Q: What does LDA on r²SCAN+rVV10 geometries give for an m-Hf₀.₅Zr₀.₅O₂ (1̄11) slab in vacuum (P21/c, 6 cation layers) (Hf and Zr in alternate planes, bare, doped with 1 La for Hf and 1 F for O per 44 Å² cell, dopants in the second cation layer) (remark: not checked against measurements)?
A: The solution energy (taking up hexagonal La2O3 and HF and giving off monoclinic HfO2 and H2O) is -0.169 eV per La and the change on doping in the vacuum-level step (face near the dopants minus far face) is 0.45 eV.

Task: estimate the r²SCAN on r²SCAN+rVV10 geometries result for an m-ZrO₂ (1̄11) slab in vacuum (P21/c, 6 cation layers) (with 2 H2O taken up on each face, doped with 1 La for Zr and 1 interstitial H per 44 Å² cell, dopants in the second cation layer) (remark: not checked against measurements).
Answer: solution energy (taking up hexagonal La2O3 and H2O and giving off monoclinic ZrO2) 0.733 eV per La

Q: What does PBEsol on r²SCAN+rVV10 geometries give for a free-standing (010) film of 6 cation layers cut from polar orthorhombic (Pca21) HfO2 (polar axis c, 2×1 cell, bare, doped with 1 La for Hf and 1 interstitial H per 53 Å² cell, dopants in the middle layers) (remark: not checked against measurements)?
A: The solution energy (taking up hexagonal La2O3 and H2O and giving off monoclinic HfO2) is -0.382 eV per La.